Computed values

When a neutral Li vacancy in LiAuS (Fddd) (24-atom cell) is calculated with PBE, the mean outward shift of the defect site's first shell of neighbours is 0.101 Å and the largest shift of a host atom is 0.206 Å.
We ran PBEsol on a neutral phosphorus antisite on the arsenic site (site 4 of 8) in Al$_{2}$Ga$_{3}$InP$_{2}$As$_{4}$ (P1) (24-atom cell) and found that its mean outward shift of the defect site's first shell of neighbours is -0.061 Å and its largest shift of a host atom is 0.069 Å.